Calculated properties

When monoclinic MnNaCs₂O₄ in P2₁/m is calculated with HSE06, the maximum absolute site-projected moment within Mn spheres is 1.56 Bohr magnetons. When hexagonal Sn₆V₆La in P6/mmm is calculated with r2SCAN, the d(log moment)/d(log volume) is 2.33 and the bulk modulus (K) is 78.0 GPa. We ran r2SCAN on orthorhombic AuAg₂Ba₃ in Cmmm and found that its DOS at the Fermi level is 0.92 per eV per atom. We ran r2SCAN+U on Na2Mn(SO4)2·4H2O in P21/c and found that its mean Na Bader volume is 8.8 Å^3, its mean Mn Bader volume is 10.2 Å^3, its mean H Bader volume is 1.7 Å^3, its mean S Bader volume is 3.6 Å^3 and its mean O Bader volume is 17.0 Å^3.